First-principles data

| Formula | Symmetry | System | Theory | Total spin magnetic moment of the cell [μ_B] | Highest spin moment of any atom [μ_B] |
|---|---|---|---|---|---|
| Sc3InO6 | R3 | point defect Pb_In, 1 out of 4 | r²SCAN | 1 | 0.242 |